First-principles data

Crystal	System	Theory	Smallest interatomic distance between non-bonded adsorbate H and surface C atoms [angstrom]
SiH3(NiPr2) adsorbed on a free sheet of graphene	coverage 0.77 per nm², intact	r2SCAN+rVV10	2.76